Q: What does DFT (r2SCAN) give for the (210) surface of Ho4Pd3AgAs4 in Pm?
A: The adsorption energy of C by r2SCAN is 3.172 eV, the adsorption energy of CH3 by r2SCAN is 0.48 eV and the adsorption energy of C less that of CH3 by r2SCAN is 2.69 eV.

Task: estimate the DFT (r2SCAN) result for La3Ni4Si4 in Immm, No. 71.
Answer: adsorption energy of C by r2SCAN 1.641 eV, adsorption energy of CH3 by r2SCAN -0.05 eV and adsorption energy of C less that of CH3 by r2SCAN 1.69 eV

Q: What does DFT (r2SCAN) give for the (010) surface of Ti2Sn3 in Cmce (slab: large)?
A: The adsorption energy of C by r2SCAN is 2.39 eV.